DFT results

Within RPBE, a single Al adatom at an Mn-substituted B-type step of Al(111), with every second edge atom replaced by Mn (remark: the same calculation in r2SCAN+rVV10 missed its lab check on metal adatoms; the added element's arrangement is assumed) is found to have an E_ads(step foot) relative to the gas-phase atom (negative = exothermic) of -3.039 eV. one Mg adatom at the triangular-microfaceted B step of the Cu(111) surface was studied in r2SCAN+rVV10 (remark: this method missed its lab check on metal adatoms), where its E_ads(step foot) relative to the gas-phase atom (negative = exothermic) equals -2.641 eV. Within r2SCAN+rVV10, Zr adatom at a close-packed Ni(100) step (remark: this method missed its lab check on metal adatoms; the adatom is metastable, as it's lower once it enters or rearranges the surface) is found to have an E_ads(step foot) relative to the gas-phase atom (negative = exothermic) of -7.131 eV. Within r2SCAN+rVV10, a single Bi adatom at a type-A step edge (square microfacet) of Co(0001) (remark: this method missed its lab check on metal adatoms) is found to have an E_ads(step foot) relative to the gas-phase atom (negative = exothermic) of -4.198 eV. Within r2SCAN+rVV10, a single Rh adatom at a type-A step edge (square microfacet) of Os(0001) (remark: this method missed its lab check on metal adatoms) is found to have an E_ads(step foot) relative to the gas-phase atom (negative = exothermic) of -6.557 eV. Within r2SCAN+rVV10, one Bi adatom at the triangular-microfaceted B step of the Pd(111) surface (remark: this method missed its lab check on metal adatoms; the slab's magnetism may be an artefact) is found to have an E_ads(step foot) relative to the gas-phase atom (negative = exothermic) of -4.976 eV. Within r2SCAN+rVV10, Bi adatom at a close-packed Rh(100) step (remark: this method missed its lab check on metal adatoms; the program warned about an electronic state; the slab's magnetism may be an artefact) is found to have an E_ads(step foot) relative to the gas-phase atom (negative = exothermic) of -5.285 eV.